With DFT (r2SCAN), we obtain for a (010) slab of orthorhombic LiC (space group Immm) (9.6 Å thick) a calculated min. direct gap of 3.391 eV. With revPBE, we obtain for monoclinic ordered GeS<sub>0.5</sub>Te<sub>0.375</sub>Se<sub>0.125</sub> (space group Cm) an orientationally averaged effective hole mass (harmonic average) of 0.228 m₀. With PET-MAD-S 1.6 (machine-learned potential), we obtain for monoclinic Cd<sub>2</sub>HgS<sub>2</sub>Se (space group Cm) (remark: without LO-TO splitting) a highest phonon wavenumber at q = 0 (without LO–TO splitting) of 279 cm⁻¹. With DFT (LDA), we obtain for ThCr2Si2-type BaCo<sub>2</sub>As<sub>2</sub> a DOS near E<sub>F</sub> (about ±0.2 eV) of 0.892 states/eV per atom, a spin polarization around the Fermi energy of 15.88 % and a maximum local spin moment of 0.373 Bohr magnetons.